DFT results

r2SCAN+rVV10 predicts that bcc Li(110) on a cubic PdCu$_3$(110) substrate has a work of separation of 2.47 J m-2, a shortest film–substrate distance of 2.40 Å and a contact potential difference of -1.11 eV.
r2SCAN+rVV10 gives hexagonal Ti(0001) on a tetragonal WSi$_2$(110) substrate a work of separation of 4.89 J m-2, a shortest film–substrate distance of 2.44 Å and a contact potential difference of 0.341 eV.
r2SCAN+rVV10 predicts that rhombohedral Y$_2$C(0001) on a cubic TaC(100) substrate has a work of separation of 2.66 J m-2, a shortest film–substrate distance of 2.54 Å and a contact potential difference of 0.374 eV.
r2SCAN+rVV10 gives hexagonal WSe$_2$(0001) on a cubic NaCl(100) substrate a work of separation of 0.243 J m-2, a shortest film–substrate distance of 3.61 Å and a dipole potential step across the interface of 0.0290 eV.
r2SCAN+rVV10 predicts that fcc Cu(111) on a chalcopyrite CuBS$_2$(103) substrate (remark: this method failed a lab check: work of separation) has a work of separation of 1.25 J m-2.
r2SCAN+rVV10 gives rhombohedral Al$_2$O$_3$(0001) on a cubic Rb$_2$Se(111) substrate a work of separation of 0.670 J m-2, a shortest film–substrate distance of 2.37 Å and a dipole potential step across the interface of 0.538 eV.
r2SCAN+rVV10 predicts that hcp Er(10$\bar{1}$1) on a tetragonal CdZnTe$_2$(112) [zincblende (110)] substrate (remark: this method failed a lab check: work of separation) has a work of separation of 1.90 J m-2.
r2SCAN+rVV10 predicts that cubic MgSe$_2$(100) on a cubic Ag$_2$O(100) substrate has a work of separation of 1.33 J m-2, a shortest film–substrate distance of 1.99 Å and a dipole potential step across the interface of 0.00982 eV.